DFT results

crystal  space group  functional  result
ordered Ba0.5Sr0.5CuO2  Amm2, No. 38  HSE06 hybrid DFT  theoretical least direct gap 3.25 eV
Ca2Au3Al2  Cmcm, No. 63  r2SCAN meta-GGA  mean Bader charge (Ca) 1.43 e; mean Bader charge (Au) -2.00 e; mean Bader charge (Al) 1.58 e